| crystal | system | method | average Sn–NH3 bond length [Å] | average Sn–OH bond length [Å] | average Sn–O distance to the coordinated water molecules [Å] | hydrogen-bond number NHB (donor: solute, acceptor: outer waters) | number of HOH···solute hydrogen bonds from the outer waters |
|---|---|---|---|---|---|---|---|
| [Sn(NH3)(OH)4(H2O)] dissolved in water | octahedrally coordinated, singlet spin state | B3LYP-D4/C-PCM with 12 explicit outer waters | 2.236 | 2.054 | 2.241 | 7 | 7 |